First-principles data

## silicon-I, pair made of a carbon substitutional and an interstitial nitrogen atom (C_{Si}–N_{i}), spin-polarized, total moment 0 μB at charge state +1 and 1 μB at charge state 0
DD-r²SCAN + one-dimensional multiphonon theory with HSE06 coupling results
remark: the carrier changes its orbital on the way; from an extrapolated curve; such values missed their lab check badly, and real capture can be far faster
direct multiphonon hole capture cross-section at 300 K, charge state 0: 2.4e-15 cm²